DFT results

## RuAl6(s) formation via Ru(CO)4(g) + 6 Al(CH3)3(g) → RuAl6(s) + 4 CO(g) + 18 CH3(g)
rev-vdW-DF2 results
remark: this method missed its lab check, putting depositions too far uphill
ΔEel for the reaction: 31.98 eV
reaction free energy ΔG(T = 200 °C, pi = 1 bar for each gas): 20.95 eV
reaction free energy ΔG(T = 300 °C, pi = 1 bar for each gas): 19.00 eV
reaction free energy ΔG(T = 400 °C, pi = 1 bar for each gas): 17.07 eV

## the gas-phase dissociation ZnMe(CH2SiMe3) → ZnMe + CH2SiMe3
ωB97M-V//ωB97X-D3(BJ) results
remark: not checked against measurements
BDE(0 K): 3.21 eV

## oxygen vacancy in amorphous indium–gallium–zinc oxide (In:Ga:Zn atomic ratio 1:3:6), 154-atom model no. 6, EF = E_CBM, chemical potential from ½O2
DD-PBE0 results
remark: a learned potential made the glass; not checked against measurements
min. E_f over sites (charge state +2): 3.35 eV
min. E_f over sites (charge state 0): 2.34 eV

## a-C:H with 36 at.% H (modeled as C96H54), one CO2 molecule, at the bottleneck of a single glass model, 17-ring of C atoms, centered 1.46 Å from the nearest atom of the undeformed glass, closest gas–glass pair O–H at 1.98 Å
transition-state theory on r2SCAN+rVV10 results
remark: not checked against measurements; the glass is a bond-switching model; for the intact gas, which may also react with the glass; uncertain by an order of magnitude or more; a real film may be far more permeable
log10 permeability coefficient (mol m⁻¹ s⁻¹ Pa⁻¹) for that cell at 200 °C, dilute gas: -36.3
log10 permeability coefficient (mol m⁻¹ s⁻¹ Pa⁻¹) for that cell at 400 °C, dilute gas: -30.3